First-principles data

Calculations on HfTiSi2 in Pmc21 with PBEsol (remark: doubtful) yield a density of states at the Fermi energy of 0.255 states/eV per atom.
With PW91+SOC, we obtain for osbornite (TiN) a density of states at the Fermi energy of 0.433 states/eV per atom and a Fermi velocity averaged over the Fermi surface of 6.999 10⁵ m/s.
With PBEsol, we obtain for trigonal RuCoRh in P3m1, #156 a density of states at the Fermi energy of 1.284 states/eV per atom, a Fermi velocity averaged over the Fermi surface of 3.891 10⁵ m/s, a spin polarisation in the vicinity of the Fermi level of -15.08 % and a highest spin magnetic moment among all atomic sites of 1.327 Bohr magnetons.
Calculations on trigonal CdGeN2 in P3m1, #156 with PBEsol+D3(BJ) yield a density of states at the Fermi energy of 0.115 states/eV per atom.
Calculations on cubic Ca2TaTiO6 in Fm-3m, #225 (at the lattice parameters of Sr2TaTiO6) with PBEsol yield a density of states at the Fermi energy of 0.215 states/eV per atom.
Calculations on Cu3Au-type PdCu3 with r²SCAN+SOC (remark: doubtful) yield a density of states at the Fermi energy of 0.407 states/eV per atom and a Fermi velocity averaged over the Fermi surface of 6.754 10⁵ m/s.
With WC, we obtain for tetragonal Ti2Fe4SnC in P4/mmm, #123 (pressurized to 10 GPa) a density of states at the Fermi energy of 0.188 states/eV per atom.
With PBEsol, we obtain for monoclinic TaWCN in Cm, #8 (+4.5% axial strain in the [010] direction) a density of states at the Fermi energy of 0.096 states/eV per atom, an E_strain of 35.51 meV per atom and a uniaxial stress (+ tensile, − compressive) of 23.21 GPa.
Calculations on hexagonal TiMoTe4 in P-6m2, #187 (pressurized to 6 GPa) with LDA+SOC yield a density of states at the Fermi energy of 0.384 states/eV per atom.
Calculations on hexagonal Gd2Au2GaSb in P-6m2, #187 with PBE+U yield a density of states at the Fermi energy of 0.551 states/eV per atom and a highest spin magnetic moment among all atomic sites of 6.947 Bohr magnetons.
Calculations on tetragonal HfCoPdSi2 in I-4m2, #119 with PBE yield a density of states at the Fermi energy of 0.616 states/eV per atom.
Calculations on trigonal Ru3PtRh2 in P3m1, #156 with SCAN yield a density of states at the Fermi energy of 1.101 states/eV per atom.
Calculations on rhombohedral V2CO in R-3m, #166 (+2% biaxial strain parallel to (0001)) with r2SCAN yield a density of states at the Fermi energy of 0.500 states/eV per atom and a Fermi velocity averaged over the Fermi surface of 3.942 10⁵ m/s.
With PBE, we obtain for MgLi3 in P63/mmc (remark: doubtful) a density of states at the Fermi energy of 0.395 states/eV per atom.
Calculations on orthorhombic IrCoSi2 in Pmn21, #31 with LAK yield a density of states at the Fermi energy of 0.339 states/eV per atom.
Calculations on TaMoC2 in R-3m (+3.6% biaxial strain in the (10-10) plane) with PBEsol yield a density of states at the Fermi energy of 0.461 states/eV per atom, a Fermi velocity averaged over the Fermi surface of 6.040 10⁵ m/s, an E_strain of 52.59 meV per atom and a direction-averaged in-plane stress σip (positive for tension) of 20.74 GPa.
Calculations on hexagonal HfN in P63mc, #186 with r2SCAN yield a density of states at the Fermi energy of 0.673 states/eV per atom and a relative energy vs. the P63/mmc polymorph of 456.7 meV per atom.
With PBEsol, we obtain for hexagonal W2AlN in P63/mmc, #194 a density of states at the Fermi energy of 0.486 states/eV per atom.
Calculations on orthorhombic TiZrGe in Cmcm, #63 (+2.4% biaxial strain parallel to (001)) with r²SCAN+SOC (remark: doubtful) yield a density of states at the Fermi energy of 1.205 states/eV per atom.
With r2SCAN, we obtain for monoclinic PtCo3GeSi3 in Pm, #6 (+1.2% biaxial strain parallel to (001)) a density of states at the Fermi energy of 0.299 states/eV per atom, an E_strain of 3.712 meV per atom and a direction-averaged in-plane stress σip (positive for tension) of 3.928 GPa.
Calculations on CdI2-type PtSe2 with rev-vdW-DF2 yield a density of states at the Fermi energy of 0.271 states/eV per atom and a Fermi velocity averaged over the Fermi surface of 3.686 10⁵ m/s.
Calculations on orthorhombic Ni2SiAs in Pmn21, #31 with PBE (remark: doubtful) yield a density of states at the Fermi energy of 0.453 states/eV per atom.
With LDA, we obtain for monoclinic CSi2 in C2/m, #12 a density of states at the Fermi energy of 0.194 states/eV per atom.
With WC, we obtain for fcc Pd a density of states at the Fermi energy of 2.625 states/eV per atom and a Fermi velocity averaged over the Fermi surface of 2.489 10⁵ m/s.